DFT results

| Formula | Symmetry | System | Method | Result | observed |
|---|---|---|---|---|---|
| monoclinic PdTa2S6 | C2/m | - | r²SCAN+rVV10 | density 6.25 g/cm³; energy above competing phases -29 meV/atom; cohesive energy 5.38 eV/atom; states at Fermi level 0.07 per eV per atom | - |
| triclinic AgFeF5 | P-1 | - | r²SCAN | density 4.58 g/cm³; energy above competing phases 49 meV/atom; cohesive energy 3.72 eV/atom | - |
| tetragonal KCuZnTe2 | I-4m2 | - | r²SCAN+rVV10 | density 5.30 g/cm³; energy above competing phases 32 meV/atom; cohesive energy 2.97 eV/atom | KCuZnTe2 (tetragonal, I4/mmm): density = 5.172 g/cm³ (calculated from X-ray cell) |
| hexagonal ScZrTaB6 | P-6m2 | - | r²SCAN | density 7.28 g/cm³; energy above competing phases -83 meV/atom; cohesive energy 7.07 eV/atom; states at Fermi level 0.09 per eV per atom | - |
| Na3FeF6 | R-3 | - | r²SCAN+U | density 3.09 g/cm³ | - |
| orthorhombic K2AgAs | Cmcm | - | r²SCAN+rVV10 | density 3.74 g/cm³; energy above competing phases -40 meV/atom; cohesive energy 2.51 eV/atom | - |
| Na5LiSb2 | P-6m2 | - | r²SCAN | density 2.76 g/cm³; energy above competing phases 13 meV/atom; cohesive energy 2.10 eV/atom | - |
| K2HgO2 | I4/mmm | - | GGA-PBE | density 4.59 g/cm³; energy above competing phases -250 meV/atom; cohesive energy 2.72 eV/atom | - |
| monoclinic Sr3TcO6 | P21/c | - | GGA-PBE | density 5.09 g/cm³; energy above competing phases -128 meV/atom; cohesive energy 5.39 eV/atom; states at Fermi level 0.52 per eV per atom | - |
| triclinic SbOCl3 | P-1 | - | r²SCAN+D4 | density 3.37 g/cm³; energy above competing phases 31 meV/atom | - |
| monoclinic V2O2(SO4)3 | C2 | - | r²SCAN+U+rVV10 | density 2.83 g/cm³; energy above competing phases 3 meV/atom | - |
| orthorhombic ZrTaN3 | Pnma | - | r²SCAN | density 9.83 g/cm³; cohesive energy 7.05 eV/atom; states at Fermi level 0.08 per eV per atom | - |
| monoclinic CoMnFeO4 | C2/c | - | r²SCAN+U | density 5.22 g/cm³; energy above competing phases 12 meV/atom | - |
| orthorhombic PdSn | - | no spin | r²SCAN | density 9.60 g/cm³; cohesive energy 4.19 eV/atom; states at Fermi level 0.25 per eV per atom | - |
| monoclinic Rb2NaAu3As2 | P21/m | - | r²SCAN+rVV10 | density 7.27 g/cm³; energy above competing phases 17 meV/atom; cohesive energy 3.04 eV/atom | - |
| BaPbTi2O6 | R3m | - | r²SCAN | density 6.96 g/cm³; energy above competing phases 8 meV/atom; cohesive energy 6.09 eV/atom | - |
| tetragonal UAsTe | P4/nmm | - | r²SCAN | density 9.29 g/cm³; energy above competing phases 8 meV/atom; cohesive energy 4.54 eV/atom; states at Fermi level 0.78 per eV per atom | UAsTe (UGeTe type, I4/mmm): density = 9.836 g/cm³ (X-ray diffraction) |
| hexagonal Rb5AuBi2 | P63/mmc | - | r²SCAN+rVV10 | density 4.82 g/cm³; cohesive energy 2.12 eV/atom | - |
| hexagonal LiBaP | P-6m2 | - | r²SCAN+rVV10 | density 3.86 g/cm³; energy above competing phases 39 meV/atom; cohesive energy 3.54 eV/atom | - |
| orthorhombic YbTaO2N | Pnma | - | r²SCAN | density 10.94 g/cm³; cohesive energy 6.73 eV/atom; states at Fermi level 0.69 per eV per atom | - |
| orthorhombic Na2Se3 (sodium triselenide) | Cmc21 | - | r²SCAN+rVV10 | density 3.90 g/cm³; cohesive energy 2.85 eV/atom | - |
| cubic CsMnN2 | Fd-3m | - | r²SCAN | density 5.49 g/cm³; cohesive energy 3.70 eV/atom; states at Fermi level 0.445 per eV per atom | - |
| triclinic Cs2Zn3N2S | P-1 | - | r²SCAN | density 4.26 g/cm³; cohesive energy 2.69 eV/atom | - |
| monoclinic Tl4SnS3 | Cc | - | r²SCAN+rVV10 | density 7.81 g/cm³; energy above competing phases 15 meV/atom; cohesive energy 3.20 eV/atom | Tl4SnS3 (tetragonal, P4/ncc): density = 7.84 g/cm³ |